{"formula": "Hg₃ZnS₄", "sg": "P4̄3m, no. 215", "case": "fluorine interstitial defect (Fᵢ)", "xc": "the study of a defect (r2SCAN+rVV10, against HSE06's band edges)", "defect formation energy for a midgap Fermi level, minimized over the allowed atomic chemical potentials [eV]": 1.56, "interstitial formation energy at mid-gap (elemental reference) [eV]": -1.39}
{"formula": "GeAs₂Se₄", "sg": "R3̄m, no. 166", "case": "germanium-site sodium (Na_Ge)", "xc": "the study of a defect (r2SCAN+rVV10, against HSE06's band edges)", "defect formation energy for a midgap Fermi level, minimized over the allowed atomic chemical potentials [eV]": -0.35, "mid-gap defect formation energy minimised over sites and allowed chemical potentials [eV]": -0.35}
{"formula": "Bi₄As₂Se₃", "sg": "P3̄m1, no. 164", "case": "silver interstitial defect (Agᵢ)", "xc": "the study of a defect (r2SCAN+rVV10, against HSE06's band edges)", "defect formation energy for a midgap Fermi level, minimized over the allowed atomic chemical potentials [eV]": 0.28, "interstitial formation energy at mid-gap (elemental reference) [eV]": 0.28}
{"formula": "AgCu₃In₄Te₈", "sg": "P1, no. 1", "case": "chlorine interstitial defect (Clᵢ)", "xc": "the study of a defect (r2SCAN+rVV10, against HSE06's band edges)", "defect formation energy for a midgap Fermi level, minimized over the allowed atomic chemical potentials [eV]": 1.80, "interstitial formation energy at mid-gap (elemental reference) [eV]": 0.24}
{"formula": "MgGa₂GeN₄", "sg": "I4̄2m, no. 121", "case": "iron interstitial defect (Feᵢ)", "xc": "the study of a defect (r2SCAN, against HSE06's band edges)", "defect formation energy for a midgap Fermi level, minimized over the allowed atomic chemical potentials [eV]": 4.67, "interstitial formation energy at mid-gap (elemental reference) [eV]": 4.58}
{"formula": "SrCa₂O₃", "sg": "P3̄m1, no. 164", "case": "oxygen-site nitrogen (N_O)", "xc": "the study of a defect (r2SCAN, against HSE06's band edges)", "defect formation energy for a midgap Fermi level, minimized over the allowed atomic chemical potentials [eV]": 1.11}
{"formula": "GaAl₇N₈", "sg": "Cm, no. 8", "case": "gallium-site germanium (Ge_Ga)", "xc": "the study of a defect (r2SCAN, against HSE06's band edges, with one trapped carrier's self-interaction removed)", "defect formation energy for a midgap Fermi level, minimized over the allowed atomic chemical potentials [eV]": 0.65}
{"formula": "Rb2US4", "sg": "I4/mmm", "case": "interstitial N", "xc": "the study of a defect (r2SCAN+rVV10, against HSE06's band edges)", "defect formation energy for a midgap Fermi level, minimized over the allowed atomic chemical potentials [eV]": 2.80, "interstitial formation energy at mid-gap (elemental reference) [eV]": 1.77}
{"formula": "Sr2(O2)F2", "sg": "C2/m", "case": "interstitial H", "xc": "the study of a defect (r2SCAN+rVV10, against HSE06's band edges, with one trapped carrier's self-interaction removed)", "defect formation energy for a midgap Fermi level, minimized over the allowed atomic chemical potentials [eV]": 0.78}
{"formula": "CdZnTe₂", "sg": "I4̄2d, no. 122", "case": "tellurium vacancy (V_Te)", "xc": "the study of a defect (r2SCAN+rVV10, against HSE06's band edges)", "defect formation energy for a midgap Fermi level, minimized over the allowed atomic chemical potentials [eV]": 1.84}
{"formula": "Ca3SiO", "sg": "Pnma", "case": "interstitial C", "xc": "the study of a defect (r2SCAN, against HSE06's band edges)", "defect formation energy for a midgap Fermi level, minimized over the allowed atomic chemical potentials [eV]": 2.05, "interstitial formation energy at mid-gap (elemental reference) [eV]": 1.95}
{"formula": "SbAs₃Te₆", "sg": "P2₁/m, no. 11", "case": "oxygen interstitial defect (Oᵢ)", "xc": "the study of a defect (r2SCAN+rVV10, against HSE06's band edges)", "defect formation energy for a midgap Fermi level, minimized over the allowed atomic chemical potentials [eV]": 1.11, "interstitial formation energy at mid-gap (elemental reference) [eV]": -1.10}